transition-state theory on r2SCAN+rVV10 predicts that the reaction Mo(CO)6 → Mo(CO)5* + CO* at a full inhibitor layer of thiophene (bound by thiophene → C4H3S* + ½ H2; 3.9 per nm²) on bare TiN(100) (1.78 nm² cell, gas at 10 Pa) (remark: not checked against measurements; from a constrained structure, not a true saddle; its electronic state is in doubt; the inhibitors move aside, over an unknown barrier; with estimated vibrations) has a log10 of the prefactor of the reaction from the adsorbed state in s⁻¹ (250 °C) of 10.6 and a log10 of the rate constant of the reaction from the adsorbed state in s⁻¹ (250 °C) of -14.3.
transition-state theory on r2SCAN+rVV10 predicts that bis(cyclopentadienyl)ruthenium adsorbed on hydroxylated monoclinic HfO2(-111), with 2.3 terminal OH and 2.3 bridging OH per nm² (1.31 nm² cell, gas at 10 Pa) (remark: not checked against measurements; the reference surface relaxed to a lower form) has a log10 of the equilibrium fractional coverage by the intact molecule, ignoring reactions (250 °C) of -5.1.